TASK run on B on Si's site near the interface of pseudomorphic Si0.75Ge0.25 on Si(001), Si side of interface 1, d = 0.7 Å (remark: one site in one model; shallow levels aren't counted) finished: q (E_VBM ≤ EF ≤ E_CBM, Si₀.₇₅Ge₀.₂₅) = -1 e
TASK run on As on Si's site with added H near the interface of HfO2/SiO2 on Si0.75Ge0.25(001) strained to Si, 3.1 Å into the Si0.75Ge0.25 from interface 1, the upper (001) face of Si0.75Ge0.25 against SiO2 (remark: one site in one model; shallow levels aren't counted; the passivant doesn't stay bonded at the defect) finished: q (E_VBM ≤ EF ≤ E_CBM, Si₀.₇₅Ge₀.₂₅) = 0.00 e
TASK run on a Si dangling bond (backed by three Si) with added S near the interface of SiO2 on Si0.75Ge0.25(001) strained to Si, 0.8 Å into the Si0.75Ge0.25 from interface 2 (remark: one site in one model; shallow levels aren't counted; a lower structure may be missing; the passivant also bonds to other atoms; the defect moves or rebonds away from this site; a nearby site is lower) finished: q (E_VBM ≤ EF ≤ E_CBM, Si₀.₇₅Ge₀.₂₅) = 0.00 e